Calculated properties

- Zn$_{6}$S$_{5}$Se (space group C2), neutral V$_{S}$ center (site 3 of 3), relative to the pure elements, supercell of 36 atoms: PET-OMat-S (machine-learned potential) defect formation energy 3.49 eV
- Sr2SbSnAs (space group P-1), neutral Sn vacancy, 30-atom cell, from the pure elements: DFT (r2SCAN) defect formation energy 1.33 eV
- Ba$_{2}$CaTaO$_{6}$ (space group C2/m), neutral Ba$_{i}$ center, relative to the pure elements, supercell of 30 atoms: hybrid DFT (HSE06) (remark: doubtful: it includes the strain energy of another functional's geometry) defect formation energy -0.51 eV
- Mn$_{2}$FeGe$_{3}$ (space group Cmmm), neutral Ge$_{Fe}$ center, relative to the pure elements, supercell of 36 atoms: DFT (r2SCAN) defect formation energy 2.28 eV
- Al$_{8}$P$_{3}$As$_{4}$Sb (space group Pm), neutral V$_{Sb}$ center, relative to the pure elements, supercell of 64 atoms: DFT (PBEsol) defect formation energy 2.33 eV
- Ti$_{3}$TaAl$_{2}$N$_{2}$ (space group P3m1), neutral N$_{i}$ center, relative to the pure elements, supercell of 32 atoms: rev-vdW-DF2 (remark: doubtful: it includes the strain energy of another functional's geometry) defect formation energy -1.29 eV
- PtV2Te6, neutral Te vacancy (next to 1 Pt and 2 V) in a sheet, 27-atom cell, from the pure elements: MS-B86bl (remark: doubtful: it includes the strain energy of another functional's geometry) defect formation energy 1.27 eV
- GaAl4B3N8 (space group Cm), neutral N vacancy (site 2 of 8), 32-atom cell, from the pure elements: DFT (r2SCAN) defect formation energy 5.08 eV
- In$_{4}$Se$_{3}$S (space group R3m), neutral In$_{Se}$ center (site 1 of 3), relative to the pure elements, supercell of 32 atoms: r²SCAN+rVV10 (remark: doubtful: it includes the strain energy of another functional's geometry) defect formation energy 3.07 eV
- Na2S2O7 (space group P-1), neutral O vacancy (site 2 of 7), 44-atom cell, from the pure elements: BLYP (remark: doubtful: it includes the strain energy of another functional's geometry) defect formation energy 2.00 eV
- CoTeBr (space group Pmmn), neutral Br-on-Te antisite, 24-atom cell, from the pure elements: hybrid DFT (HSE06) (remark: doubtful: it includes the strain energy of another functional's geometry) defect formation energy -0.57 eV
- Cd$_{2}$HgSeTe$_{2}$ (space group C2), neutral V$_{Se}$ center, relative to the pure elements, supercell of 24 atoms: hybrid DFT (HSE06) (remark: doubtful: it includes the strain energy of another functional's geometry) defect formation energy 2.27 eV
- LaPd$_{7}$ (space group Fm$\bar{3}$m), neutral V$_{La}$ center, Pd-rich environment, 32 atoms per supercell: BEEF-vdW (remark: doubtful: it includes the strain energy of another functional's geometry) defect formation energy 0.58 eV
- Cr$_{3}$N (space group P312), neutral Cr$_{N}$ center, N-rich environment, 24 atoms per supercell: DFT (PBEsol) defect formation energy 6.89 eV
- Sc$_{4}$RhPd$_{2}$In (space group R$\bar{3}$m), neutral In$_{Pd}$ center, relative to the pure elements, supercell of 32 atoms: hybrid DFT (HSE06) (remark: doubtful: it includes the strain energy of another functional's geometry) defect formation energy 1.34 eV
- Ba$_{3}$Zr$_{2}$O$_{6}$ (space group I4/mmm), neutral O$_{i}$ center, relative to the pure elements, supercell of 33 atoms: rSCAN (remark: doubtful: it includes the strain energy of another functional's geometry) defect formation energy -4.16 eV